Computed values

formula  system  functional  remark  result
reaction MoCp(CO)2(NO)* → Mo(cyclo[CCHCHCHCH])(CO)2(NO)* + H* on Mo(110) precovered with 4.6 NH per nm²  1.75 nm² cell  optB88-vdW//rev-vdW-DF2  the same calculation in rev-vdW-DF2 missed its lab check on clean surfaces' barriers; the barrier may be far too high, as the path may not begin at the reactant's lowest pose  saddle-point energy with respect to the gaseous reactant -4.03 eV; ΔE<sub>a</sub>,app (covered − clean), with gas-phase reference states -0.11 eV
NH<sub>3</sub>(ads) → NH<sub>2</sub>(ads) + H(ads) on Ru(0001) at a CH<sub>2</sub>CHCH<sub>2</sub> precoverage of 2.9 nm⁻²  1.02 nm² cell  RPBE//rev-vdW-DF2  any barrier to entering the layer is left out  saddle-point energy with respect to the gaseous reactant 1.12 eV